- LiLa2FeO6 (space group No. 148), Ga at the Fe position, 1 out of 4: DFT-r2SCAN (remark: not the ground state) net spin magnetic moment per cell 7 μ_B, maximum site-projected spin moment 2.483 μ_B
- In2Se (diindium selenide), film, in (001) orientation,, t ≈ 9 Å, outermost In atoms replaced with Li: WC electronic density of states near the Fermi level (within about 0.2 eV) 0.106 states/eV per atom
- cubic cesium manganese trichloride, Fe at the Mn position, 1 out of 8: DD-PBE0 (remark: doubtful) calculated largest energy gap near the Fermi level 4.779 eV
- Sr2PdNi3Sn4 (space group No. 115), neutral Ni-on-Sn antisite (site 3 of 3), vs. pure elements, 30 atoms/cell: r2SCAN+rVV10 formation enthalpy 2.1 eV